Within SCAN, TiGa3 (Pm-3m) (on the lattice of TiAl3) is found to have a DOS within ~0.2 eV of E_F of 0.532 states/eV per atom and an average v_F of 5.859 10⁵ m/s.
cubic Ta₃Os (Pm3̄n) (-0.75% uniaxial strain along [110]) was studied in r2SCAN, where its DOS within ~0.2 eV of E_F equals 0.558 states/eV per atom, its energy relative to the unstrained structure equals 0.833 meV/atom and its uniaxial normal stress (compression negative) equals -2.050 GPa.
SrTaNiAs2 (I-4m2) was studied in PBEsol, where its DOS within ~0.2 eV of E_F equals 0.858 states/eV per atom.
Within WC, tetragonal Zr₆In₂N (P4/mmm) (+1% uniaxial strain along [110], other dimensions held) is found to have a DOS within ~0.2 eV of E_F of 1.028 states/eV per atom.
SrPd2GaAl (I-4m2) was studied in OFR2, where its DOS within ~0.2 eV of E_F equals 0.497 states/eV per atom.
Within r2SCAN-L, TiAl3-type TaPd₃ (at 5 GPa) is found to have a DOS within ~0.2 eV of E_F of 0.360 states/eV per atom and an average v_F of 5.314 10⁵ m/s.
orthorhombic CaPdAg (Imma) was studied in HSE06, where its DOS within ~0.2 eV of E_F equals 0.271 states/eV per atom.
Within HSE06, monoclinic Zr₂Co₂Cu (C2/c) is found to have a DOS within ~0.2 eV of E_F of 0.401 states/eV per atom.
Within MS1, tetragonal MnRu₂In₃ (P4/mmm) is found to have a DOS within ~0.2 eV of E_F of 0.414 states/eV per atom, a spin polarization near E_F of -23.95 % and a maximum local spin moment of 3.474 μ_B.
Within r2SCAN, Zr2TaMn3 (P4/mmm) is found to have a DOS within ~0.2 eV of E_F of 1.153 states/eV per atom and a maximum local spin moment of 2.975 μ_B.
Within rMS-RPBEl, FeB-type zirconium monogermanide (-0.75% biaxial strain in the (001) plane) is found to have a DOS within ~0.2 eV of E_F of 0.228 states/eV per atom.
Within PBEsol, tetragonal SiTe₂ (silicon ditelluride) (I4/mcm) is found to have a DOS within ~0.2 eV of E_F of 0.467 states/eV per atom.